Calculations on the aqueous [Hf(C3H4O3)(H2O)6]²⁺ ion (dodecahedral, singlet, ligand bound by 1 alcohol O and 1 carboxyl O; ligand, in any protonation state: L-lactate) with B3LYP-D4/C-PCM with no outer waters yield a distance from the most positive H to its bonded O atom of 0.972 Å, an E_ZPE of 582.9 kJ/mol and a CN of Hf of 8. Calculations on Ba at the Y position in YAl3N4 (Cm, no. 8) (ordered alloy) with hybrid DFT (HSE06) yield a dNN(Ba–N) at q = +1 of 2.30 Å, a Δr(Ba) from the lattice site, q = +1 of 0.33 Å, a dNN(Ba–N) at q = 0 of 2.31 Å, a Δr(Ba) from the lattice site, q = 0 of 0.28 Å, a dNN(Ba–N) at q = -1 of 2.35 Å and a Δr(Ba) from the lattice site, q = -1 of 0.12 Å. Calculations on thermal ALD of ZrSi2 onto the Si-terminated ZrSi2(021) substrate (c < a < b axis convention) from ZrBr4, then SiH4 (doses: 10 Pa for 2 s then 100 Pa for 10 s, with 5 s purges) with a mean-field microkinetic model on RPBE//rev-vdW-DF2 (worse than guessing on published processes) (remark: this model missed its lab check; some by-products' volatility is assumed; no growth of ZrSi2; that may be false, as this functional puts deposition too far uphill) yield a net areal density of Si atoms added per cycle at 400 °C of 0.018 atoms/nm² and a net areal density of Zr atoms added per cycle at 400 °C of 0.017 atoms/nm². Calculations on interstitial O near the interfaces of the HfO2/SiO2 stack on Si(001) (0.1 Å into the amorphous SiO2 from interface 2, the first interface of SiO2 with HfO2, bonded to 1 Hf + 1 O + 1 Si at charge 0, bonded to 1 Hf + 1 Si at charge -2, Fermi level at the VBM of Si, against O2 molecules) with HISS (remark: one site in one model; not checked against measurements) yield a formation energy for a defect charge of 0 of 1.01 eV. With LAK on r2SCAN geometries, we obtain for orthorhombic Pmc2₁ MgZnO2 with Zr at 1.3×10²¹ cm⁻³ on 6.25% of Mg sites (ordered alloy, periodic dopants in charge state q = 0, undoped lattice parameters from r2SCAN, w/o SOC) (remark: not checked against measurements) a height of the Fermi level above the conduction band bottom in the undoped crystal with the same free-electron density and a uniform neutralising background of 1.560 eV. Calculations on iron cluster (n = 5) on a monolayer MoTe2 support (most stable structure located, not reacted with the substrate) with DFT (PBEsol) (remark: the same calculation in r2SCAN+rVV10 missed its lab check; an atom lies within the surface; includes the cost of raising sunken adatoms to the surface; rests on an intact structure that is metastable against reacting with the surface) yield an energy required to detach a single atom from the cluster onto the bare surface as an isolated adatom of -0.26 eV. With HISS, we obtain for an As vacancy near the interface of HfO2 on GaAs(110) (7.1 Å into the GaAs from interface 1, the upper (110) face of GaAs against HfO2, at a site bonded to 4 Ga, Fermi level at the VBM of GaAs, against grey As) (remark: one site in one model; the defect moves or rebonds away from this site; not checked against measurements) a formation energy for a defect charge of -2 of 6.53 eV and a formation energy for a defect charge of -3 of 7.28 eV. Calculations on a surface Al atom (bonded to 3 N and O, and to F of the adsorbate; 1.6 Å below the adsorbate-free surface's top heavy atom) beside intact adsorbed WF6 on AlN(10-10) with one OH on each surface Al atom and one H on each surface N atom (adsorption density 1.08 nm⁻²) with PBEsol ΔSCF on r2SCAN+rVV10 geometries (remark: its lab check passed, but had no case like this; the surface is metastable, as it has a lower form; partly dissociated, with a bond stretched by over 18%; its calibration, in a metal, may not carry over; at best metastable, as a reacted form is lower; a bond of the surface opens) yield an Al 2p3/2 binding energy (referenced to the vacuum level of the adsorbate-free surface, calibrated to one measured line) of 78.96 eV. Calculations on atomic F adsorbed on Si-terminated PtSi(011) (axes b < a < c) precovered with 10.1 Si per nm² (in-plane cell area 1.58 nm²) with rev-vdW-DF2 yield a smallest bond length between F of the adsorbate and Si of the surface of 1.63 Å. Calculations on an O atom (neighbours Ga at 1.83 Å (which has 4 O), Ga at 1.87 Å (4 O), Zn at 1.93 Å (4 O)) in a-In–Ga–Zn–O with cation ratio In:Ga:Zn = 1:2:1 (defect-free, melt-quenched sample 7, broadened by 1 eV, energy scale aligned to the experimental peak of ZnO) with LAK with a full core hole on r2SCAN geometries (remark: such values missed their lab check; a learned potential made the glass) yield an O K-edge onset energy (σ = 0.25 Mb) of 533.03 eV, a center of mass of the O K-edge XAS spectrum between 528 and 548 eV of 538.58 eV, an E_peak (O K-edge XAS, peak 1 of 2) of 535.6 eV and a position of the 2nd of 2 oxygen K-edge absorption peaks of 543.7 eV. Calculations on Rh at the In position in zinc-blende InP (N↑ − N↓ equivalent to 1 μB at q = +1 and 2 μB at q = 0) with DFT (r2SCAN) (remark: the spin is unsure; such barriers missed their lab check, and real ones can be far lower) yield a Marcus activation energy for electron capture by the defect in charge state +1 of 0.40 eV and a Marcus barrier for valence-band hole capture by the 0 charge state of 0.14 eV. Calculations on the reaction H2S → SH* + H* (dissociative adsorption) on rutile TiO2(110), clean surface (A = 1.15 nm² per surface cell) with r2SCAN+rVV10 (remark: sensitive to the slab's thickness) yield a length of the newly formed H-O bond in the product of 0.98 Å and a length of the newly formed S-Ti bond in the product of 2.36 Å. With BEEF-vdW on rev-vdW-DF2 geometries, we obtain for an ordered monolayer of the carboxylic acid C5H10O2 (R-COOH → RCOO* + ½ H2, R = butyl) on Al(111) (clean surface) (2-molecule cell, 4.15 molecules/nm²) (remark: not checked against measurements; a thicker slab binds a little more weakly) a grafting energy per molecule from the vapour onto the ungrafted surface (favourable when negative) of -1.88 eV. Calculations on a free-standing (11-20) film of 6 cation layers cut from α (corundum, R-3c) Al2O3 (indexed on a 4.8 × 4.8 × 13.0 Å cell, with 1 × (3 O replaced by 2 N) on each face per 36 Å² cell) with r2SCAN+rVV10 (remark: not checked against measurements) yield a relative change in interlayer spacing from the bulk value for cation layers 1 and 2 (layer 1 at the surface, mean of the two faces) of -1.0 %, a relative change in interlayer spacing from the bulk value for cation layers 2 and 3 (layer 1 at the surface, mean of the two faces) of 0.5 % and a relative change in interlayer spacing from the bulk value for cation layers 3 and 4 (layer 1 at the surface, mean of the two faces) of 0.0 %. Calculations on TS2 for cleavage of the Al–N bond of the AlN model cluster AlCl2(H2O)-NH2 by H3PO4 in water (3 further explicit waters, etchant at 1 mol/L, a path on which the metal first binds the new group; at this point: 3 H transfers) with ωB97M-V/SMD//B3LYP-D4 yield an Al-N Wiberg bond order (bond to the leaving group) of 0.39, an IAO net charge q(Al) of the central atom of 1.20 e and an IAO partial charge of the leaving nitrogen atom of -0.80 e. With a mean-field microkinetic model on optB88-vdW//rev-vdW-DF2 (worse than guessing on published processes), we obtain for Rh thermal ALD process [RhCl(CO)2]2/H2 on Rh(100) (doses: 10 Pa for 2 s then 100 Pa for 10 s, with 5 s purges) (remark: this model missed its lab check; the model has no sink for the precursor's carbon, so any that stays limits growth) a lower limit of the ALD temperature window (scanned from 50 to 400 °C) of 50 °C. With DFT (r2SCAN), we obtain for Pt diffusion via vacancies in Ni3Si (Pm-3m, no. 221) (substitutional on the Ni site, paired with V_Ni) (remark: not checked against measurements) a binding energy of the solute–vacancy pair (positive values mean binding) of 0.24 eV. Calculations on HF-induced B–O bond rupture in aqueous solution for the borosilicate glass model B(OH)2-OSi(OH)3 (cluster-continuum, 1 added explicit waters, etchant at 1 M, addition–elimination via an adduct) with ωB97M-V/SMD//B3LYP-D4 (remark: this method missed its lab check) yield a Gibbs free energy barrier at 25 °C (largest rise from the reactants or any preceding minimum) of 66.5 kJ/mol, a log10(k_Eyring/s⁻¹) per bond at 25 °C with 1 mol/L etchant of 1.1 and a log_10 of the second-order transition-state theory rate constant per bond in M⁻¹ s⁻¹ (25 °C, dilute limit) of 1.1. Calculations on a Zn atom (bonded to 4 O at 1.91 to 2.05 Å) (the lower in coupling of 2 such) in amorphous indium-zinc oxide (1:5 In:Zn) (defect-free, melt-quenched sample 4) with r2SCAN with semicore states (remark: such values missed their lab check; a learned potential made the glass) yield a ⁶⁷Zn C_Q of 20.4 MHz. Calculations on a Zn atom (bonded to 4 O and 1 H; to 4 O without the defect; 1.96 Å from the defect) at an O vacancy holding one H (charge -1; as H on metal; the missing O was bonded to 2 In, 1 Ga and 1 Zn; nearest metals In at 1.8 Å, In at 2.2 Å, Ga at 2.4 Å, Zn at 2.8 Å and Zn at 3.4 Å) in a-In–Ga–Zn–O with cation ratio In:Ga:Zn = 2:1:3 with HSE06 on r2SCAN geometries (remark: such values missed their lab check; a learned potential made the glass; it may ionize in a larger cell; metals trap two of the electrons, and in HSE06 such forms are almost never as stable as charge +1; includes a lasting rearrangement of the glass) yield a ⁶⁷Zn C_Q of -30.8 MHz. Calculations on the gas-phase reaction GaMe2(CF3) → GaMe(CF3) + Me with a collision-limit estimate on CCSD(T)//PBE0-D3(BJ) (remark: not checked against measurements) yield an upper-limit estimate of log10(k∞ / s⁻¹) at T = 200 °C of -17.7, an upper-limit estimate of log10(k∞ / s⁻¹) at T = 300 °C of -11.5 and an upper-limit estimate of log10(k∞ / s⁻¹) at T = 400 °C of -7.1. Calculations on diffusion of the Si vacancy along the (114)[1-10] symmetric tilt grain boundary in C11b WSi2 with RPBE (remark: not checked against measurements) yield a segregation energy relative to the same defect in bulk WSi2 (negative = favourable) of -1.50 eV. With r2SCAN + T-matrix, we obtain for F at the O position in baddeleyite (ZrO2) (3-fold O site, q = +1) (remark: not checked against measurements; the defect's scattering is probably a little low; a charged defect's resonance can depend on the cell's size; the host's anharmonic force constants fit less well than usual) a first (lowest) phonon-scattering resonance frequency, from phase shifts, whether sharp or broad of 9.7 THz. Calculations on a cluster of 3 tungsten atoms on a silanized, (101)-oriented α-cristobalite SiO2 substrate with 2.4 trimethylsilyloxy and 2.4 OH groups per square nanometre (most stable structure located, not reacted with the substrate) with r2SCAN+rVV10 (remark: this method missed its lab check; may include a change of the surface itself; an atom lies within the surface; rests on an intact structure that is metastable against reacting with the surface) yield a binding energy per atom relative to isolated adatoms (positive = bound) of 2.81 eV, an energy required to detach a single atom from the cluster onto the bare surface as an isolated adatom of 4.35 eV, a formation energy per atom with respect to bulk metal of 5.01 eV and a binding energy per atom relative to free atoms (positive = bound) of 3.34 eV. Calculations on H in place of one Si atom 5.4 Å below the Si-terminated C49-TiSi2(021) surface (axes a < c < b, H sits at the side of the vacancy, whose formation is included) with r2SCAN+rVV10 on rescaled rev-vdW-DF2 geometries (remark: the same calculation in rev-vdW-DF2 missed its lab check on pure metals; the real surface would probably be partly covered by its own adatoms) yield an E_sub(H_Si), references ½ H2 gas and solid Si of 1.42 eV. With DFT (r2SCAN), we obtain for N at the O position in rhombohedral LaAlO3 (R-3c, no. 167) (overall spin moment 1 μB when the defect charge is +2, 2 μB when it is +1, metastable arrangement when it is +1) (remark: one charge is never the lowest (negative U); a lower electronic state was found; from an extrapolated curve; such values missed their lab check) an E(q = +1, Req of q = +2) − E(q = +1, Req of q = +1) of 1.12 eV and a Huang–Rhys S of the final charge state +1 after a vertical transition at the geometry of charge state +2 of 43. With harmonic transition-state theory on rev-vdW-DF2, we obtain for the reaction NH2* → NH* + H* on Ru/Si-terminated CsCl-type RuSi(110) precovered with 14.4 Si per nm² (0.97 nm² cell) (remark: this method missed its lab check on clean surfaces' barriers; the surface itself rearranges) a log10(kf/s⁻¹) at 200 °C of 6.4, a log10(kf/s⁻¹) at 300 °C of 7.2, a log10(kf/s⁻¹) at 400 °C of 7.9 and a log10 of the reverse reaction rate per site in s⁻¹ at unit coverages and 300 °C of 5.1. Calculations on a surface W atom (bonded to 10 W, and to Cl of the adsorbate; level with the adsorbate-free surface's top heavy atom; one of 6 alike) beside the adsorbed product of the step TiCl2* → TiCl* + Cl* (earlier: TiCl4 dissociates at its bond to Cl, then the fragment gives Cl to the face) on bare W(110) (coverage 0.88 per nm²) with PBEsol ΔSCF on r2SCAN+rVV10 geometries (remark: its lab check passed, but had no case like this; the product may have lower forms) yield a BE(W 4f7/2) relative to the Fermi edge with single-line experimental calibration of 31.27 eV and a ΔBE(W 4f7/2) vs. the substrate peak of -0.12 eV. Calculations on gaseous Hf(NH2)2(NMe2) (name: diamido(dimethylamido)hafnium) with G0W0@ωB97X-D3(BJ)//ωB97X-D3(BJ) (remark: not checked against measurements) yield an ionization energy of occupied level 1, counted from the highest, degenerate levels grouped of 5.7 eV, an ionization energy of occupied level 2, counted from the highest, degenerate levels grouped of 8.4 eV, an ionization energy of occupied level 3, counted from the highest, degenerate levels grouped of 9.5 eV, an ionization energy of occupied level 4, counted from the highest, degenerate levels grouped of 9.6 eV, an ionization energy of occupied level 5, counted from the highest, degenerate levels grouped of 11.2 eV and an ionization energy of occupied level 6, counted from the highest, degenerate levels grouped of 12.3 eV. Calculations on splitting of chemisorbed NH2 into adsorbed NH and a hydrogen adatom on Si-terminated Mo5Si3(110) with harmonic transition-state theory on RPBE//rev-vdW-DF2 yield a log10(kf/s⁻¹) at 200 °C of -1.0, a log10(kf/s⁻¹) at 300 °C of 1.5, a log10(kf/s⁻¹) at 400 °C of 3.2 and a log10 of the reverse reaction rate per site in s⁻¹ at unit coverages and 300 °C of -0.1. With rev-vdW-DF2, we obtain for SiCl/Si-terminated Mo3Si(110) with an C precoverage of 8.9 nm⁻² (in-plane cell area 1.35 nm²) (remark: this method missed its lab check on clean surfaces; the surface itself rearranges; the layer rearranges into a higher form than its reference, and a lower one may exist; may include a further rebuilding of the surface; the clean surface was searched harder than the layer) a change in adsorbate binding energy from the clean surface (positive = weakened, negative = strengthened) of 0.57 eV. Calculations on an O atom (bonded to 2 In, 1 Ga and 1 Zn; 3.01 Å from the defect) at interstitial H (charge -1; as a hydroxyl; nearest metals Ga at 2.5 Å, Ga at 2.5 Å, In at 2.6 Å, In at 2.7 Å and In at 2.8 Å) in a-In–Ga–Zn–O with cation ratio In:Ga:Zn = 4:1:1 with DFT (r2SCAN) (remark: not checked against measurements; a learned potential made the glass; the structure isn't a minimum in HSE06; metals trap two of the electrons, and in HSE06 such forms are almost never as stable as charge +1; without the cell's charged background, about 0.2 eV higher per unit of positive charge; with the core hole its sign may differ) yield an O 1s binding energy shift in the initial-state approximation, relative to the O mean in the pristine film of 0.63 eV and an initial-state O 1s core-level binding energy shift relative to the same atom in the defect-free structure of 0.48 eV.